{"formula": "monoclinic Ba2Ga3Si2", "sg": "C2/m", "xc": "DFT (r2SCAN)", "atomic volume [Å³ per atom]": 25.7}
{"formula": "tetragonal NaFeF6", "sg": "P4_2nm", "xc": "r2SCAN+U", "V_zz at the Na nucleus [×10²¹ V/m²]": -0.187, "electric field gradient asymmetry η at the sodium nucleus": 0.01, "absolute value of the nuclear quadrupole coupling constant of sodium [MHz]": 0.470, "highest ν_NQR(Na) [MHz]": 0.235, "V_zz at the Fe nucleus [×10²¹ V/m²]": 0.02, "electric field gradient asymmetry η at the iron nucleus": 0.41}